Computed values

According to PW6B95-D3(BJ)//ωB97X-D3(BJ), the gas-phase reaction CoCp(CO)2 + SiF(OSiH3)3 → CoF(CO)2 + Si(OSiH3)3(cyclo[CHCHCHCHCH]) (second reactant: a molecular model of a fluoride; surface modeled: silica) (remark: not checked against measurements; another of the model's groups binds in the highest saddle, which may lie too low) has a transition-state enthalpy at 298 K (relative to the separated reactants, singlet path, step 2 of 2) of 205.7 kJ/mol.

According to PW6B95-D3(BJ)//ωB97X-D3(BJ), the gas-phase ligand exchange Ni(Me-amd)2 + AlH3 → NiH(Me-amd) + AlH2(Me-amd) (Me-amd: N,N'-dimethylacetamidinate) (remark: not checked against measurements) has a transition-state enthalpy at 298 K (relative to the separated reactants, triplet path, step 2 of 2) of -158.8 kJ/mol.